Relaxed structures from a DFT study of these cases:
- H2 adsorbed on amorphous HfO2 with 6.7 OH per nm², carrying the product of O-H* + Mo(NtBu)2(NMe2)2 → O-Mo(NtBu)2(NMe2)* + HNMe2
- the reaction Mo(NtBu)2(NMe2)* + H2 → MoH(NtBu)2* + HNMe2 on amorphous HfO2 with 6.7 OH per nm², carrying the product of O-H* + Mo(NtBu)2(NMe2)2 → O-Mo(NtBu)2(NMe2)* + HNMe2
- the reaction Mo(NtBu)2(NMe2)* + H2 → MoH(NtBu)(NHtBu)(NMe2)* on amorphous HfO2 with 6.7 OH per nm², carrying the product of O-H* + Mo(NtBu)2(NMe2)2 → O-Mo(NtBu)2(NMe2)* + HNMe2

They can include metastable forms and reference structures, such as a clean host or a free molecule. Learned potentials proposed many of the starting structures, and made any amorphous part.

A slab (C10H53Hf56MoN3O126), relaxed in r2SCAN+rVV10 with the first 98 atoms held:
249
Lattice="15.2472 0 0 -0.319 15.6743 0 0 0 32.5" pbc="T T F"
H 7.604 2.005 6
H -0.179 9.842 6
O 8.225 2.324 6.655
O 0.442 10.161 6.655
H 1.45 0.731 7.021
H 4.524 0.803 7.005
H 8.914 8.568 7.021
H 11.988 8.641 7.005
O 8.821 7.727 7.479
O 1.038 15.564 7.479
O 3.826 1.022 7.627
O 11.291 8.86 7.627
H 10.919 1.131 7.691
H 3.136 8.968 7.691
O 7.547 5.319 7.869
O -0.236 13.156 7.869
O 5.129 7.232 8.066
O 12.593 15.069 8.066
Hf 7.816 3.453 8.209
H 10.625 4.383 8.22
Hf 0.033 11.29 8.209
H 2.842 12.22 8.22
O 5.897 3.012 8.3
O 10.089 3.586 8.312
O 13.361 10.85 8.3
O 2.306 11.423 8.312
O 10.721 0.922 8.61
Hf 7.031 7.106 8.559
O 2.938 8.759 8.61
Hf 14.495 14.944 8.559
O 2.511 3.734 8.75
O 9.975 11.571 8.75
O 11.856 6.194 8.916
Hf 10.344 7.409 8.914
O 4.073 14.031 8.916
Hf 2.561 15.247 8.914
Hf 4.123 2.649 8.981
H 1.353 7.215 8.958
Hf 11.587 10.486 8.981
H 8.817 15.052 8.958
O 14.827 1.235 9.287
O 7.044 9.072 9.287
O 0.89 6.638 9.578
O 8.354 14.475 9.578
O 14.596 4.25 9.751
Hf 4.214 7.455 9.782
O 6.813 12.087 9.751
Hf 11.678 15.292 9.782
O 8.764 6.704 9.932
O 0.981 14.541 9.932
Hf 10.463 2.474 10.042
Hf 2.68 10.312 10.042
O 3.262 1.059 10.13
O 8.433 2.797 10.117
Hf 1.417 4.688 10.109
O 10.726 8.896 10.13
O 0.65 10.634 10.117
Hf 8.881 12.526 10.109
Hf 13.088 5.505 10.356
O 3.423 5.713 10.389
O 6.07 6.754 10.431
Hf 5.305 13.342 10.356
O 10.887 13.55 10.389
O 13.534 14.591 10.431
O 11.571 4.074 10.567
O 3.788 11.911 10.567
O 12.37 1.489 10.836
Hf 14.381 2.308 10.78
O 4.587 9.326 10.836
Hf 6.598 10.145 10.78
O 4.514 3.097 10.872
O 11.978 10.934 10.872
O 10.217 0.44 10.973
O 13.995 7.212 10.951
O 2.434 8.277 10.973
O 6.212 15.049 10.951
O 1.076 2.909 11.216
O 8.54 10.746 11.216
O 6.831 4.718 11.661
Hf 7.788 6.702 11.7
Hf 0.68 7.495 11.69
O 14.295 12.555 11.661
Hf 0.005 14.54 11.7
Hf 8.144 15.332 11.69
Hf 4.758 4.939 11.828
Hf 12.222 12.776 11.828
Hf 2.804 2.056 11.92
Hf 10.268 9.893 11.92
O 0.854 5.526 11.956
O 8.318 13.363 11.956
O 11.955 6.266 12.061
O 4.172 14.104 12.061
O 10.081 2.694 12.168
Hf 8.046 3.218 12.179
O 13.575 4.257 12.203
O 2.298 10.531 12.168
Hf 0.263 11.055 12.179
O 5.792 12.095 12.203
O 1.738 0.348 12.337
O 14.595 0.888 12.264
O 7.279 1.348 12.33
O 9.205 8.184 12.337
O 6.818 8.719 12.258
O 14.742 9.184 12.33
O 1.406 13.027 12.548
O 3.048 4.08 12.596
Hf 11.308 4.39 12.634
O 9.193 5.188 12.551
O 10.514 11.915 12.597
Hf 3.528 12.228 12.635
Hf 11.373 0.888 12.746
Hf 3.59 8.727 12.745
O 4.587 6.865 12.791
Hf 13.144 7.804 12.764
O 12.052 14.7 12.794
Hf 5.359 15.635 12.779
O 4.221 1.253 13.153
O 11.68 9.078 13.164
O 9.633 0.076 13.471
O 12.133 2.623 13.492
O 1.845 7.91 13.468
O 4.357 10.458 13.486
Hf 14.955 4.73 13.61
O 14.539 6.729 13.609
Hf 7.178 12.567 13.604
O 6.776 14.569 13.6
O 7.348 6.658 13.728
O 14.81 14.497 13.729
O 5.15 4.564 13.917
O 12.62 12.398 13.917
Hf 0.574 0.931 13.99
Hf 8.042 8.764 13.989
O 2.186 2.274 14.23
O 7.888 3.569 14.243
O 9.654 10.11 14.236
O 7.153 10.601 14.241
O 0.105 11.405 14.245
O 14.93 2.766 14.26
O 10.698 4.802 14.532
O 2.911 12.635 14.526
Hf 3.082 4.21 14.582
Hf 10.549 12.047 14.583
Hf 5.472 6.684 14.75
O 11.815 0.54 14.84
O 1.39 5.272 14.8
Hf 8.738 5.507 14.758
O 4.028 8.377 14.835
O 8.857 13.104 14.797
Hf 0.963 13.349 14.756
Hf 12.939 14.523 14.753
H 15.004 7.15 14.923
H 7.23 14.986 14.91
O 5.947 1.386 15.004
O 13.411 9.228 15.016
Hf 3.675 1.021 15.15
Hf 13.132 2.312 15.143
O 13.415 4.494 15.098
O 9.448 7.583 15.072
Hf 5.356 10.155 15.137
O 5.645 12.333 15.093
O 1.659 15.422 15.067
Hf 11.139 8.86 15.167
O 4.456 14.916 15.23
O 12.245 7.083 15.318
O 14.251 0.58 15.396
Hf 6.19 3.415 15.369
Hf 2.199 7.29 15.375
O 6.465 8.414 15.385
Hf 13.657 11.262 15.373
Hf 9.665 15.122 15.383
O 3.736 5.942 15.624
O 11.206 13.776 15.621
O 4.11 3.019 15.821
O 0.13 7.402 15.842
O 11.58 10.865 15.826
O 7.598 15.232 15.835
O 6.816 5.367 15.855
O 14.283 13.206 15.861
Hf 11.878 5.27 16.09
Hf 4.111 13.132 16.075
O 11.998 3.106 16.718
O 9.771 5.309 16.71
H 8.093 10.553 16.659
O 4.17 10.947 16.658
O 2.004 13.177 16.712
Hf 6.277 0.304 16.795
Hf 13.735 8.155 16.8
H 3.433 10.364 16.921
O 10.106 0.639 16.983
H 11.275 2.521 17.013
O 2.314 8.518 16.958
O 6.68 2.446 17.145
O 4.205 0.817 17.233
O 14.135 10.284 17.17
O 11.679 8.713 17.26
H 8.866 12.796 17.336
H 1.633 13.695 17.432
H 9.38 5.77 17.457
H 1.532 8.572 17.529
H 9.343 0.666 17.582
H 4.136 1.69 17.638
O 13.009 6.234 17.619
H 9.244 9.621 17.643
H 11.645 9.612 17.609
O 5.271 14.033 17.611
C 8.276 10.13 17.651
H 7.507 9.384 17.862
H 7.144 2.599 17.972
H 14.616 10.464 17.981
H 10.228 11.989 18.14
C 9.213 12.37 18.281
O 7.375 0.448 18.478
H 13.294 5.951 18.488
O 14.869 8.249 18.485
C 8.26 11.245 18.701
N 6.921 11.783 18.746
H -0.09 7.477 18.975
H 9.232 13.161 19.033
H 7.013 15.388 19.106
H 4.651 10.075 19.232
H 2.914 10.413 19.219
Mo 5.725 12.975 19.188
C 3.855 10.606 19.748
N 4.133 12.029 19.778
H 2.131 12.613 20.02
H 9.657 10.295 20.058
C 8.638 10.689 20.075
H 7.959 9.884 20.36
C 3.109 12.777 20.489
H 3.322 13.847 20.469
N 6.289 14.03 20.474
H 8.598 15.452 20.616
H 3.753 10.209 20.765
H 8.578 11.476 20.829
H 6.687 0.969 20.993
H 8.855 13.845 21.319
H 3.04 12.454 21.537
C 8.377 14.813 21.474
C 6.865 14.638 21.651
C 6.516 0.329 21.859
H 5.441 0.206 21.995
H 5.894 10.633 22.03
H 8.81 15.273 22.365
H 5.847 10.14 22.584
H 6.927 0.817 22.746
H 7.068 12.758 22.711
C 6.584 13.726 22.849
H 5.51 13.562 22.959
H 6.966 14.179 23.766

A slab (C10H53Hf56MoN3O126), relaxed in r2SCAN+rVV10 with the first 98 atoms held:
249
Lattice="15.2472 0 0 -0.319 15.6743 0 0 0 32.5" pbc="T T F"
H 7.604 2.005 6
H -0.179 9.842 6
O 8.225 2.324 6.655
O 0.442 10.161 6.655
H 1.45 0.731 7.021
H 4.524 0.803 7.005
H 8.914 8.568 7.021
H 11.988 8.641 7.005
O 8.821 7.727 7.479
O 1.038 15.564 7.479
O 3.826 1.022 7.627
O 11.291 8.86 7.627
H 10.919 1.131 7.691
H 3.136 8.968 7.691
O 7.547 5.319 7.869
O -0.236 13.156 7.869
O 5.129 7.232 8.066
O 12.593 15.069 8.066
Hf 7.816 3.453 8.209
H 10.625 4.383 8.22
Hf 0.033 11.29 8.209
H 2.842 12.22 8.22
O 5.897 3.012 8.3
O 10.089 3.586 8.312
O 13.361 10.85 8.3
O 2.306 11.423 8.312
O 10.721 0.922 8.61
Hf 7.031 7.106 8.559
O 2.938 8.759 8.61
Hf 14.495 14.944 8.559
O 2.511 3.734 8.75
O 9.975 11.571 8.75
O 11.856 6.194 8.916
Hf 10.344 7.409 8.914
O 4.073 14.031 8.916
Hf 2.561 15.247 8.914
Hf 4.123 2.649 8.981
H 1.353 7.215 8.958
Hf 11.587 10.486 8.981
H 8.817 15.052 8.958
O 14.827 1.235 9.287
O 7.044 9.072 9.287
O 0.89 6.638 9.578
O 8.354 14.475 9.578
O 14.596 4.25 9.751
Hf 4.214 7.455 9.782
O 6.813 12.087 9.751
Hf 11.678 15.292 9.782
O 8.764 6.704 9.932
O 0.981 14.541 9.932
Hf 10.463 2.474 10.042
Hf 2.68 10.312 10.042
O 3.262 1.059 10.13
O 8.433 2.797 10.117
Hf 1.417 4.688 10.109
O 10.726 8.896 10.13
O 0.65 10.634 10.117
Hf 8.881 12.526 10.109
Hf 13.088 5.505 10.356
O 3.423 5.713 10.389
O 6.07 6.754 10.431
Hf 5.305 13.342 10.356
O 10.887 13.55 10.389
O 13.534 14.591 10.431
O 11.571 4.074 10.567
O 3.788 11.911 10.567
O 12.37 1.489 10.836
Hf 14.381 2.308 10.78
O 4.587 9.326 10.836
Hf 6.598 10.145 10.78
O 4.514 3.097 10.872
O 11.978 10.934 10.872
O 10.217 0.44 10.973
O 13.995 7.212 10.951
O 2.434 8.277 10.973
O 6.212 15.049 10.951
O 1.076 2.909 11.216
O 8.54 10.746 11.216
O 6.831 4.718 11.661
Hf 7.788 6.702 11.7
Hf 0.68 7.495 11.69
O 14.295 12.555 11.661
Hf 0.005 14.54 11.7
Hf 8.144 15.332 11.69
Hf 4.758 4.939 11.828
Hf 12.222 12.776 11.828
Hf 2.804 2.056 11.92
Hf 10.268 9.893 11.92
O 0.854 5.526 11.956
O 8.318 13.363 11.956
O 11.955 6.266 12.061
O 4.172 14.104 12.061
O 10.081 2.694 12.168
Hf 8.046 3.218 12.179
O 13.575 4.257 12.203
O 2.298 10.531 12.168
Hf 0.263 11.055 12.179
O 5.792 12.095 12.203
O 1.735 0.349 12.335
O 14.593 0.89 12.266
O 7.279 1.347 12.33
O 9.206 8.183 12.338
O 6.818 8.718 12.258
O 14.743 9.183 12.329
O 1.407 13.027 12.547
O 3.048 4.079 12.598
Hf 11.309 4.39 12.634
O 9.192 5.188 12.551
O 10.513 11.915 12.597
Hf 3.526 12.23 12.634
Hf 11.373 0.888 12.746
Hf 3.59 8.725 12.742
O 4.587 6.864 12.79
Hf 13.144 7.804 12.765
O 12.052 14.7 12.793
Hf 5.361 15.638 12.775
O 4.212 1.241 13.152
O 11.68 9.078 13.163
O 9.634 0.073 13.47
O 12.133 2.623 13.493
O 1.845 7.909 13.468
O 4.356 10.457 13.478
Hf 14.955 4.73 13.61
O 14.539 6.728 13.61
Hf 7.176 12.567 13.605
O 6.77 14.568 13.607
O 7.348 6.657 13.728
O 14.811 14.496 13.728
O 5.149 4.563 13.918
O 12.619 12.4 13.916
Hf 0.574 0.93 13.99
Hf 8.042 8.765 13.988
O 2.187 2.273 14.234
O 7.887 3.568 14.242
O 9.653 10.109 14.236
O 7.151 10.6 14.239
O 0.105 11.406 14.244
O 14.931 2.766 14.26
O 10.698 4.805 14.531
O 2.914 12.639 14.527
Hf 3.082 4.209 14.584
Hf 10.546 12.046 14.583
Hf 5.473 6.682 14.749
O 11.816 0.538 14.839
O 1.39 5.271 14.8
Hf 8.737 5.507 14.759
O 4.028 8.376 14.832
O 8.856 13.108 14.803
Hf 0.965 13.35 14.758
Hf 12.941 14.521 14.753
H 15.003 7.147 14.927
H 7.235 14.998 14.912
O 5.935 1.381 14.996
O 13.412 9.226 15.015
Hf 13.133 2.311 15.143
O 13.415 4.493 15.097
O 9.446 7.582 15.074
Hf 5.348 10.155 15.13
O 5.638 12.324 15.09
O 1.66 15.42 15.066
Hf 3.676 1.022 15.155
Hf 11.139 8.86 15.166
O 12.244 7.083 15.318
O 4.454 14.912 15.264
O 14.252 0.579 15.396
Hf 6.19 3.41 15.37
Hf 2.197 7.29 15.374
O 6.465 8.416 15.382
Hf 13.657 11.262 15.372
Hf 9.668 15.12 15.383
O 3.735 5.944 15.624
O 11.207 13.773 15.624
O 4.11 3.017 15.826
O 0.129 7.4 15.846
O 11.583 10.864 15.82
O 7.607 15.251 15.834
O 6.814 5.367 15.856
O 14.284 13.205 15.861
Hf 11.879 5.269 16.089
Hf 4.112 13.121 16.086
O 12 3.105 16.718
O 9.771 5.301 16.71
H 7.922 10.712 16.656
O 4.151 10.935 16.653
O 2.004 13.171 16.714
Hf 6.272 0.289 16.792
Hf 13.732 8.156 16.802
O 2.317 8.529 16.95
H 3.411 10.347 16.904
O 10.116 0.638 16.986
H 11.278 2.519 17.014
O 6.7 2.434 17.128
O 4.204 0.801 17.241
O 14.136 10.284 17.167
O 11.673 8.711 17.258
H 1.629 13.676 17.441
H 9.375 5.74 17.467
H 1.54 8.586 17.527
H 9.187 9.75 17.452
H 9.351 0.679 17.579
O 13.008 6.233 17.619
H 11.626 9.606 17.616
C 8.521 10.611 17.564
O 5.348 13.967 17.599
H 4.132 1.658 17.677
H 9.125 11.517 17.666
H 6.208 9.063 17.86
H 7.128 2.575 17.976
H 14.61 10.463 17.983
O 7.29 0.458 18.512
H 13.305 5.942 18.482
O 14.863 8.252 18.488
H 7.579 8.257 18.616
C 6.877 9.087 18.721
C 7.639 10.416 18.8
N 6.665 11.479 18.842
H -0.097 7.483 18.984
H 6.899 15.397 19.14
H 4.133 10.312 19.217
Mo 5.747 12.917 19.197
H 2.508 11.009 19.265
H 6.284 8.938 19.625
C 3.474 10.961 19.786
N 4.045 12.291 19.907
H 9.244 9.619 20.01
C 8.509 10.427 20.059
H 9.042 11.374 20.148
H 8.886 15.227 20.08
H 2.228 13.244 20.36
N 6.518 13.934 20.412
H 9.179 13.523 20.455
H 3.297 10.524 20.776
C 3.246 13.154 20.76
H 3.681 14.151 20.82
H 7.895 10.284 20.949
C 8.853 14.477 20.872
H 7.277 0.777 21.179
C 7.439 14.352 21.45
H 9.553 14.771 21.657
H 3.171 12.739 21.774
C 7.289 0.038 21.981
H 5.478 10.84 21.973
H 7.744 12.344 22.206
H 5.964 15.631 22.395
H 5.369 10.35 22.522
C 7.416 13.316 22.576
H 7.962 0.385 22.768
H 6.406 13.211 22.975
H 8.08 13.625 23.386

A slab (C8H46Hf56MoN2O126), relaxed in r2SCAN+rVV10 with the first 98 atoms held:
239
Lattice="15.2472 0 0 -0.319 15.6743 0 0 0 32.5" pbc="T T F"
H 7.604 2.005 6
H -0.179 9.842 6
O 8.225 2.324 6.655
O 0.442 10.161 6.655
H 1.45 0.731 7.021
H 4.524 0.803 7.005
H 8.914 8.568 7.021
H 11.988 8.641 7.005
O 8.821 7.727 7.479
O 1.038 15.564 7.479
O 3.826 1.022 7.627
O 11.291 8.86 7.627
H 10.919 1.131 7.691
H 3.136 8.968 7.691
O 7.547 5.319 7.869
O -0.236 13.156 7.869
O 5.129 7.232 8.066
O 12.593 15.069 8.066
Hf 7.816 3.453 8.209
H 10.625 4.383 8.22
Hf 0.033 11.29 8.209
H 2.842 12.22 8.22
O 5.897 3.012 8.3
O 10.089 3.586 8.312
O 13.361 10.85 8.3
O 2.306 11.423 8.312
O 10.721 0.922 8.61
Hf 7.031 7.106 8.559
O 2.938 8.759 8.61
Hf 14.495 14.944 8.559
O 2.511 3.734 8.75
O 9.975 11.571 8.75
O 11.856 6.194 8.916
Hf 10.344 7.409 8.914
O 4.073 14.031 8.916
Hf 2.561 15.247 8.914
Hf 4.123 2.649 8.981
H 1.353 7.215 8.958
Hf 11.587 10.486 8.981
H 8.817 15.052 8.958
O 14.827 1.235 9.287
O 7.044 9.072 9.287
O 0.89 6.638 9.578
O 8.354 14.475 9.578
O 14.596 4.25 9.751
Hf 4.214 7.455 9.782
O 6.813 12.087 9.751
Hf 11.678 15.292 9.782
O 8.764 6.704 9.932
O 0.981 14.541 9.932
Hf 10.463 2.474 10.042
Hf 2.68 10.312 10.042
O 3.262 1.059 10.13
O 8.433 2.797 10.117
Hf 1.417 4.688 10.109
O 10.726 8.896 10.13
O 0.65 10.634 10.117
Hf 8.881 12.526 10.109
Hf 13.088 5.505 10.356
O 3.423 5.713 10.389
O 6.07 6.754 10.431
Hf 5.305 13.342 10.356
O 10.887 13.55 10.389
O 13.534 14.591 10.431
O 11.571 4.074 10.567
O 3.788 11.911 10.567
O 12.37 1.489 10.836
Hf 14.381 2.308 10.78
O 4.587 9.326 10.836
Hf 6.598 10.145 10.78
O 4.514 3.097 10.872
O 11.978 10.934 10.872
O 10.217 0.44 10.973
O 13.995 7.212 10.951
O 2.434 8.277 10.973
O 6.212 15.049 10.951
O 1.076 2.909 11.216
O 8.54 10.746 11.216
O 6.831 4.718 11.661
Hf 7.788 6.702 11.7
Hf 0.68 7.495 11.69
O 14.295 12.555 11.661
Hf 0.005 14.54 11.7
Hf 8.144 15.332 11.69
Hf 4.758 4.939 11.828
Hf 12.222 12.776 11.828
Hf 2.804 2.056 11.92
Hf 10.268 9.893 11.92
O 0.854 5.526 11.956
O 8.318 13.363 11.956
O 11.955 6.266 12.061
O 4.172 14.104 12.061
O 10.081 2.694 12.168
Hf 8.046 3.218 12.179
O 13.575 4.257 12.203
O 2.298 10.531 12.168
Hf 0.263 11.055 12.179
O 5.792 12.095 12.203
O 1.736 0.349 12.335
O 14.595 0.888 12.264
O 7.279 1.347 12.33
O 9.203 8.185 12.336
O 6.816 8.722 12.26
O 14.742 9.184 12.328
O 1.406 13.027 12.549
O 3.048 4.08 12.596
Hf 11.309 4.391 12.634
O 9.192 5.189 12.55
O 10.513 11.916 12.595
Hf 3.53 12.226 12.633
Hf 11.372 0.888 12.747
Hf 3.589 8.727 12.749
O 4.586 6.866 12.792
Hf 13.144 7.804 12.764
O 12.051 14.701 12.794
Hf 5.362 15.637 12.775
O 4.218 1.246 13.154
O 11.678 9.077 13.161
O 9.63 0.075 13.472
O 12.134 2.622 13.492
O 1.844 7.913 13.469
O 4.353 10.46 13.498
Hf 14.954 4.73 13.611
O 14.539 6.728 13.607
Hf 7.174 12.567 13.605
O 6.771 14.569 13.607
O 7.346 6.659 13.727
O 14.808 14.497 13.728
O 5.15 4.564 13.916
O 12.618 12.398 13.916
Hf 0.573 0.93 13.99
Hf 8.038 8.766 13.988
O 2.185 2.274 14.23
O 7.886 3.57 14.242
O 9.65 10.111 14.231
O 0.104 11.404 14.244
O 14.93 2.765 14.261
O 7.144 10.601 14.251
O 10.695 4.8 14.532
O 2.908 12.63 14.526
Hf 3.081 4.212 14.582
Hf 10.548 12.046 14.579
O 11.812 0.539 14.841
O 1.388 5.269 14.802
Hf 8.737 5.509 14.758
Hf 5.47 6.685 14.75
O 4.028 8.378 14.84
O 8.855 13.105 14.797
Hf 0.956 13.347 14.757
Hf 12.938 14.521 14.753
H 15.001 7.15 14.921
H 7.225 14.98 14.926
O 5.944 1.388 15.004
O 13.409 9.224 15.01
Hf 13.131 2.311 15.143
O 13.412 4.493 15.095
O 9.445 7.582 15.067
O 5.633 12.338 15.081
O 1.663 15.421 15.063
Hf 3.672 1.028 15.153
Hf 11.138 8.858 15.163
Hf 5.352 10.155 15.152
O 12.241 7.081 15.315
O 4.464 14.924 15.26
O 14.25 0.578 15.395
Hf 6.19 3.42 15.37
Hf 2.196 7.287 15.381
O 6.462 8.414 15.385
Hf 13.656 11.256 15.371
Hf 9.663 15.119 15.383
O 3.736 5.94 15.621
O 11.203 13.775 15.62
O 4.109 3.02 15.822
O 0.126 7.4 15.841
O 11.581 10.86 15.817
O 6.816 5.369 15.857
O 14.282 13.203 15.858
O 7.593 15.225 15.851
Hf 11.876 5.268 16.089
Hf 4.101 13.133 16.066
H 8.089 10.512 16.635
O 11.998 3.105 16.717
O 9.77 5.312 16.71
O 4.234 10.977 16.727
O 2 13.164 16.704
Hf 6.264 0.305 16.794
Hf 13.732 8.15 16.802
O 10.107 0.634 16.986
H 11.276 2.521 17.016
O 2.317 8.49 16.969
O 6.697 2.438 17.134
H 3.516 10.407 17.057
O 4.2 0.81 17.236
O 14.13 10.282 17.167
O 11.673 8.707 17.255
H 9.102 12.641 17.311
H 9.38 5.768 17.46
H 1.617 13.626 17.455
H 9.352 0.665 17.591
O 13.006 6.23 17.617
H 1.546 8.556 17.553
H 9.186 9.455 17.556
H 11.637 9.601 17.616
C 8.269 10.05 17.609
O 5.271 13.986 17.634
H 4.119 1.664 17.675
H 7.446 9.371 17.838
H 7.123 2.588 17.981
H 14.614 10.459 17.978
H 10.406 11.717 18.078
C 9.431 12.181 18.246
O 7.303 0.449 18.516
H 13.303 5.943 18.481
O 14.851 8.244 18.488
C 8.397 11.137 18.68
N 7.123 11.801 18.776
H -0.105 7.49 19.002
H 9.539 12.965 18.996
Mo 5.881 12.954 19.144
H 6.886 15.451 19.2
H 9.724 9.989 19.946
H 4.736 11.931 19.897
C 8.767 10.511 20.026
H 8.004 9.793 20.331
N 6.306 13.926 20.53
H 8.701 15.163 20.499
H 8.85 11.276 20.798
H 8.932 13.509 21.094
H 6.97 0.815 21.264
C 8.534 14.493 21.345
C 7.044 14.394 21.683
C 6.818 0.099 22.074
H 9.083 14.879 22.205
H 5.75 0.037 22.286
H 7.196 12.408 22.535
C 6.824 13.393 22.821
H 7.331 0.465 22.965
H 5.761 13.307 23.049
H 7.35 13.724 23.718
